First-principles data

At the hybrid DFT (HSE06) level, Nb8SnAu3C4 [#44] shows a DOS within ~0.4 eV of E_F of 0.356 states/eV per atom and an energy of mixing ΔE_mix (reference states: Nb2AuC and Nb2SnC, both in space group P63/mmc) of -34.26 meV atom⁻¹.
At the DFT (LDA) level, PtSnV2Se8 [C2/m] shows a DOS within ~0.4 eV of E_F of 0.674 states/eV per atom, a spin polarization near E_F of 54.53 % and a highest spin moment of any atom of 1.363 μB.
According to DFT (r2SCAN), the (101) surface of Zr5Fe4Rh [#123] (12.4 Å thick film) (remark: doubtful) has a work function Φ of 3.89 eV.
According to optPBE-vdW, a Na atom occupying a Rh lattice site in Ti2Rh [#139] (1 of 9 replaced) has a DOS within ~0.4 eV of E_F of 0.728 states/eV per atom.
At the SevenNet-0 (machine-learned potential) level, CoCu2 [P2/m] shows a lowest Γ-point phonon frequency excluding acoustic modes (imaginary reported as negative) of 85.81 cm-1.
According to hybrid DFT (HSE06), a neutral Ga vacancy (site 2 of 7) in Ga7AlAs7Sb [R3m] (48-atom cell, from the pure elements) (remark: doubtful: it includes the strain energy of another functional's geometry) has a defect formation energy of 2.06 eV.
According to r²SCAN+D3(BJ), an I atom occupying a Se lattice site (site 2 of 3) in W2SSe3 [#44] (8.33% I doping) has a lattice constant a of 3.278 Å, a lattice parameter b of 26.34 Å, a lattice parameter c of 5.660 Å, a doped-site bond distance d_avg, averaged over the 3 nearest neighbours of 2.813 Å and a volume change per atom of 2.245 %.
At the PBEsol+DMFT level, Nb4W5 [#139] shows a highest long-lived on-site d-electron moment in the paramagnetic (PM) phase of 0.060 μB, a maximum instantaneous local moment of a d shell of 1.713 μB and a m*/m_band of 1.044.
At the DFT (LDA) level, a Sb atom occupying a Ge lattice site in Zr2TiGeO8 [#3] (1 of 4 replaced) (remark: doubtful: the smearing may have much effect on the result) shows a net spin magnetisation per cell of 0.954 μB and a highest spin moment of any atom of 0.181 μB.
According to optPBE-vdW, a free-standing 2D crystal of WSTe has a CBM depth below vacuum of 3.98 eV.
According to PBEsol+DMFT, a neutral Ru antisite on the Na site in NaSr2RuO6 [#14] (cell size N_atoms = 40) has a highest long-lived on-site d-electron moment in the paramagnetic (PM) phase of 2.396 μB and a maximum instantaneous local moment of a d shell of 2.714 μB.
At the BEEF-vdW level, the (001) surface of TaRu2 [#141] (12.0 Å thick film) shows a DOS within ~0.2 eV of E_F of 0.929 states/eV per atom.